Simulation summary

At the HSE level, Cs2TlCu2F7 in I4/mmm shows a sizes of the largest moments within atomic spheres (Cu) of 0.83 μB.

At the HSE level, Nb<sub>2</sub>(PO<sub>4</sub>)<sub>3</sub> in Pbcn, #60 shows a sizes of the largest moments within atomic spheres (Nb) of 0.25 μB.